1. elementary step TaCl* + H* → Ta* + HCl* on Al3Ta(110) with Al termination: harmonic transition-state theory on rev-vdW-DF2 (remark: this method missed its lab check on barriers) log₁₀(k_−1/s⁻¹), reverse step, per site with θ = 1 for each reacting adsorbate, T = 300 °C 12.1
2. elementary step HCOOH* → HCO* + OH* on Mo(110) at an O precoverage of 10.7 nm⁻², slab area 1.12 × 10⁻¹⁴ cm² per cell: harmonic transition-state theory on RPBE//rev-vdW-DF2 (remark: the layer has a lower arrangement that the search missed; the barrier may be far too high, as the path may not begin at the reactant's lowest pose; counts from the reactant's rearranged layer; the top may be too high, as its layer is in a higher form than the reactant's) log₁₀(k_−1/s⁻¹), reverse step, per site with θ = 1 for each reacting adsorbate, T = 300 °C -8.1